DFT results

compound & case & method & remark & result \\
\hline
amorphous InGaZnO4 quenched at 270 K/ps & In atom (bonded to 4 O and 1 H; to 5 O without the defect; 2.17 Å from the defect) at an O vacancy holding two H (charge 0; as two H on metals; the missing O was bonded to 2 In, 1 Ga and 1 Zn; nearest metals Ga at 1.8 Å, In at 2.2 Å, In at 2.3 Å, Zn at 2.3 Å and In at 3.6 Å) & LAK on r2SCAN geometries & such values missed their lab check, which had only other elements; a learned potential made the glass & nuclear quadrupole interaction constant C_Q(¹¹⁵In) -81 MHz \\
a-InZnO (In:Zn = 1:1) & In atom (bonded to 5 O; to 6 O without the defect; 2.18 Å from the defect) at an O vacancy (charge 0; the missing O was bonded to 3 In and 1 Zn; nearest metals Zn at 1.9 Å, In at 2.1 Å, In at 2.2 Å, In at 2.7 Å and Zn at 3.3 Å) & LAK on r2SCAN geometries & such values missed their lab check, which had only other elements; a learned potential made the glass; the structure isn't a minimum in HSE06; it may ionize in a larger cell & nuclear quadrupole interaction constant C_Q(¹¹⁵In) -185 MHz \\
a-InZnO (In:Zn = 1:2) & In atom (bonded to 5 O at 2.08 to 2.18 Å), quenched structure 2, no defects & r²SCAN & such values missed their lab check, which had only other elements; a learned potential made the glass & nuclear quadrupole interaction constant C_Q(¹¹⁵In) 150 MHz; electric-field-gradient (EFG) asymmetry η 0.82 \\
a-InGaO (In:Ga = 3:1) & In atom (bonded to 5 O; to 6 O without the defect; 3.83 Å from the defect) at interstitial H (charge -1; as H on metal; nearest metals In at 1.9 Å, In at 2.0 Å, Ga at 2.8 Å, Ga at 3.2 Å and In at 3.4 Å) & HSE06 on r2SCAN geometries & such values missed their lab check, which had only other elements; a learned potential made the glass; usually not the lowest form at this charge & nuclear quadrupole interaction constant C_Q(¹¹⁵In) 136 MHz \\
amorphous 2:1:2 indium-gallium-zinc oxide & In atom (bonded to 6 O at 2.08 to 2.24 Å), quenched structure 3, no defects & r²SCAN & such values missed their lab check, which had only other elements; a learned potential made the glass & nuclear quadrupole interaction constant C_Q(¹¹⁵In) -147 MHz; electric-field-gradient (EFG) asymmetry η 0.38 \\
amorphous In-Ga-Zn oxide (In:Ga:Zn = 3:1:2) & In atom (bonded to 5 O at 2.08 to 2.16 Å), defect-free, quenched sample 1 & HSE06 on r2SCAN geometries & such values missed their lab check, which had only other elements; a learned potential made the glass & nuclear quadrupole interaction constant C_Q(¹¹⁵In) -233 MHz \\
amorphous In-Ga oxide (In:Ga = 1:1) & In atom (bonded to 5 O at 2.05 to 2.22 Å), defect-free, quenched sample 4 & LAK on r2SCAN geometries & such values missed their lab check, which had only other elements; a learned potential made the glass & nuclear quadrupole interaction constant C_Q(¹¹⁵In) 234 MHz \\
amorphous 3:1:1 indium-gallium-zinc oxide & In atom (bonded to 6 O; 3.74 Å from the defect) at an O vacancy holding two H (charge +2; as one H on metal and a hydroxyl; the missing O was bonded to 2 In and 2 Zn; nearest metals In at 2.0 Å, Zn at 2.2 Å, In at 2.4 Å, Zn at 2.7 Å and Zn at 3.1 Å) & HSE06 on r2SCAN geometries & such values missed their lab check, which had only other elements; a learned potential made the glass & nuclear quadrupole interaction constant C_Q(¹¹⁵In) -288 MHz \\
amorphous In-Zn oxide (In:Zn = 1:3) & In atom (bonded to 6 O; 2.57 Å from the defect) at an O vacancy (charge +2; the missing O was bonded to 3 In and 1 Zn; nearest metals Zn at 1.7 Å, In at 2.6 Å, In at 2.7 Å, In at 2.8 Å and Zn at 3.2 Å) & HSE06 on r2SCAN geometries & such values missed their lab check, which had only other elements; a learned potential made the glass; includes a lasting rearrangement of the glass & nuclear quadrupole interaction constant C_Q(¹¹⁵In) 223 MHz \\
amorphous 2:2:1 indium-gallium-zinc oxide & In atom (bonded to 6 O at 2.10 to 2.31 Å), quenched structure 4, no defects & r2SCAN with semicore states & such values missed their lab check, which had only other elements; a learned potential made the glass & nuclear quadrupole interaction constant C_Q(¹¹⁵In) 165 MHz \\
amorphous 1:1:2 indium-gallium-zinc oxide & In atom (bonded to 5 O; 3.08 Å from the defect) at interstitial H (charge -1; as H on metal; nearest metals Ga at 1.7 Å, In at 1.9 Å, Zn at 2.7 Å, In at 3.1 Å and Zn at 3.2 Å) & HSE06 on r2SCAN geometries & such values missed their lab check, which had only other elements; a learned potential made the glass; usually not the lowest form at this charge & nuclear quadrupole interaction constant C_Q(¹¹⁵In) -201 MHz \\
amorphous 2:1:1 indium-gallium-zinc oxide & In atom (bonded to 5 O; 3.49 Å from the defect) at an O vacancy (charge +2; the missing O was bonded to 4 In; nearest metals In at 2.1 Å, In at 2.2 Å, In at 2.6 Å, In at 2.9 Å and In at 3.5 Å) & r²SCAN & such values missed their lab check, which had only other elements; a learned potential made the glass & nuclear quadrupole interaction constant C_Q(¹¹⁵In) 219 MHz; electric-field-gradient (EFG) asymmetry η 0.78 \\